Computed values

| formula | symmetry | functional | remark | mixing enthalpy with respect to R3m CdGaAsS and R3m CdAlAsS [meV per atom] |
|---|---|---|---|---|
| rhombohedral Cd4AlGa3As4S4 | R3m | r2SCAN+rVV10 | doubtful: it includes the strain energy of another functional's geometry | 0.652 |